formula, system, functional, remark, "lower bound on the uptake rate on W(110) relative to that on Si3N4 at 250 °C, as log10", "lower bound on the uptake rate on W(110) relative to that on Si3N4 at 350 °C, as log10", upper limit of log10 of the uptake rate on W(110) over that on Si3N4 at 250 °C, upper limit of log10 of the uptake rate on W(110) over that on Si3N4 at 350 °C
"bare W(110) vs. amorphous Si3N4, NH2 and NH densities 4.3 and 4.3 nm⁻²", "initial uptake of HfCl4 after the inhibitor bis(dimethylamino)dimethylsilane (100 Pa; a full layer wherever it stays), precursor gas at 10 Pa", transition-state theory on r2SCAN+rVV10 (no better than guessing on published processes), "this method missed its lab check on sticking probabilities; first steps on ideal surfaces, not a film's selectivity; one patch of a glass that a learned potential made; the limits are for a further step that takes 1 s or no time; the slab has a lower form; this approach missed its lab check on selectivity; uptake on Si3N4 may be too high; uptake on W(110) is rough", -6.2, -8.1, -3.0, -3.2